r2SCAN+rVV10 run on amorphous HfO2 with 6.7 F per nm², surface Hf atom (bonded to 3 O and 3 F, and to N of the adsorbate; 2.6 Å below the adsorbate-free surface's top heavy atom) beside intact adsorbed HfCp(NMe2)3, coverage 0.84 per nm² (remark: one small patch, and a learned potential made the glass; the surface is metastable, as it has a lower form) finished: shortest Hf-O bond distance = 2.01 angstrom, maximum bond distance r_max(Hf–O) = 2.04 angstrom, shortest Hf-F bond distance = 2.20 angstrom, maximum bond distance r_max(Hf–F) = 2.31 angstrom, substrate–adsorbate bond distance d(Hf–N) = 2.44 angstrom